DFT results

1. TiAgAuGa (#129): DFT-LDA computed VBM–CBM gap 0.00 eV